Calculations on Ca_Al–V_N in wurtzite aluminum nitride (space group No. 186) (spin state with total moment 0 μB for defect charge +2 and 1 μB for defect charge +1) with HISS (remark: such values missed their lab check) yield a vertical emission energy if radiative (electron capture at charge +2) of 3.41 eV, a vertical photoionization energy (electron release from charge +1) of 5.91 eV, a vertical emission energy if radiative (hole capture at charge +1) of 0.70 eV and a vertical photoionization energy (hole release from charge +2) of 3.21 eV. Calculations on P_N–F_i in wurtzite gallium(III) nitride (total magnetic moment 0 μB for q = +3 and 1 μB for q = +2, metastable configuration at q = +3) with HISS (remark: it has rearranged away from the named sites; one charge is never the lowest (negative U); such values missed their lab check) yield a vertical emission energy if radiative (electron capture at charge +3) of 2.97 eV and a vertical photoionization energy (hole release from charge +3) of 1.09 eV. With DD-r²SCAN, we obtain for P_C–C_i in 4H-silicon carbide (k-type C site, M = 0 μB (q = +3), M = 1 μB (q = +2), metastable structure at q = +3) (remark: it has rearranged away from the named sites; the pair isn't bound at some charges; such values missed their lab check) a vertical emission energy if radiative (electron capture at charge +3) of 2.28 eV and a vertical photoionization energy (hole release from charge +3) of 1.22 eV. Calculations on Sr_Hf–V_O in baddeleyite-type hafnia (O site surrounded by 3 Hf atoms averaging 2.08 Å away, m_tot(q = +2) = 0 μB, m_tot(q = +1) = 1 μB, q = +2 not in its ground-state configuration) with HISS (remark: may be a broken-symmetry spin state; one charge is never the lowest (negative U); such values missed their lab check) yield a vertical emission energy if radiative (electron capture at charge +2) of 4.18 eV. With DD-r²SCAN, we obtain for V_O–V_O in ordered Hf0.5Zr0.5O2 (space group No. 7) (O site with Hf×2, Zr×1 at ⟨d⟩ = 2.11 Å plus O site with Hf×2, Zr×2 at ⟨d⟩ = 2.19 Å, spin moment 1 μB at q = +3, 0 μB at q = +2, metastable configuration for q = +3) (remark: one charge is never the lowest (negative U); the pair isn't bound at some charges; such values missed their lab check) a vertical emission energy if radiative (electron capture at charge +3) of 1.36 eV and a vertical photoionization energy (electron release from charge +2) of 3.37 eV. Calculations on Co on Si's site in Si2N2O (space group Cmc21) (net spin 5 μB at charge 0 and 4 μB at charge -1) with HISS (remark: such values missed their lab check) yield a vertical emission energy if radiative (electron capture at charge 0) of 5.00 eV, a vertical photoionization energy (electron release from charge -1) of 6.81 eV, a vertical emission energy if radiative (hole capture at charge -1) of 0.62 eV and a vertical photoionization energy (hole release from charge 0) of 2.43 eV. Calculations on Ag_Zr in baddeleyite (zirconium dioxide) (spin state with total moment 1 μB for defect charge -2 and 0 μB for defect charge -3) with hybrid DFT (HSE06) (remark: such energies were too low in their lab check) yield a vertical emission energy if radiative (electron capture at charge -2) of 1.26 eV and a vertical photoionization energy (electron release from charge -3) of 3.63 eV. Calculations on Os on Ga's site in beta-Ga2O3 (space group C2/m) (on the Ga site with 6 O neighbours at a mean 2.00 Å, net spin 3 μB at charge +2 and 2 μB at charge +1) with DFT (r2SCAN) (remark: such energies were too low in their lab check) yield a vertical emission energy if radiative (electron capture at charge +2) of 0.99 eV and a vertical photoionization energy (electron release from charge +1) of 2.60 eV. With DFT (r2SCAN), we obtain for C_O–H_i in α-aluminum oxide (total magnetic moment 1 μB for q = +2 and 0 μB for q = +1, metastable configuration at q = +2) (remark: one charge is never the lowest (negative U); such energies were too low in their lab check) a vertical emission energy if radiative (electron capture at charge +2) of 4.02 eV and a vertical photoionization energy (hole release from charge +2) of 3.13 eV. With hybrid DFT (HSE06), we obtain for Al on Si's site next to a vacancy of O in alpha-quartz SiO2 (space group P3221) (net spin 1 μB at charge 0 and 0 μB at charge -1) (remark: one charge is never the lowest (negative U); such energies were too low in their lab check) a vertical emission energy if radiative (electron capture at charge 0) of 2.08 eV, a vertical photoionization energy (electron release from charge -1) of 5.98 eV, a vertical emission energy if radiative (hole capture at charge -1) of 1.84 eV and a vertical photoionization energy (hole release from charge 0) of 5.74 eV. With hybrid DFT (HSE06), we obtain for C_Si–Te_Si in c-silicon (spin state with total moment 1 μB for defect charge +1 and 0 μB for defect charge 0) (remark: such energies were too low in their lab check) a vertical emission energy if radiative (electron capture at charge +1) of 0.50 eV, a vertical photoionization energy (electron release from charge 0) of 0.74 eV, a vertical emission energy if radiative (hole capture at charge 0) of 0.40 eV and a vertical photoionization energy (hole release from charge +1) of 0.64 eV. Calculations on Ir_Si in zinc blende Si0.5Ge0.5 (ordered-alloy cell, N↑ − N↓ equivalent to 1 μB with defect charge 0 and 0 μB with defect charge -1) with hybrid DFT (HSE06) (remark: the same atoms are lower as another defect; the spin is unsure; such energies were too low in their lab check) yield a vertical emission energy if radiative (electron capture at charge 0) of 0.09 eV, a vertical photoionization energy (electron release from charge -1) of 0.46 eV, a vertical emission energy if radiative (hole capture at charge -1) of 0.63 eV and a vertical photoionization energy (hole release from charge 0) of 1.00 eV.